First-principles data

Within r2SCAN, the Σ5 (310)[001] symmetric tilt grain boundary in C11b WSi2 is found to have a shortest Si-Si distance of 2.45 Å, a shortest Si-W distance of 2.49 Å and a shortest W-W distance of 3.09 Å.
Within r2SCAN, the Σ65 (740)[001] symmetric tilt grain boundary in diamond-cubic Si is found to have a shortest Si-Si distance of 2.29 Å.